crystal  space group  system  functional  result
monoclinic Sc3In3Ga2N8  C2/m  P_N (site 5 of 5), 1 out of 24  PBEsol  ΔE_sub 2.3 eV
W4Mn  I4/m  (100) surface, 3.4 Å film  r2SCAN  mean density of states in a window of roughly ±0.2 eV centred on EF 0.889 states/eV per atom; spin polarization near EF -38.03 %; highest spin moment of any atom 3.675 Bohr magnetons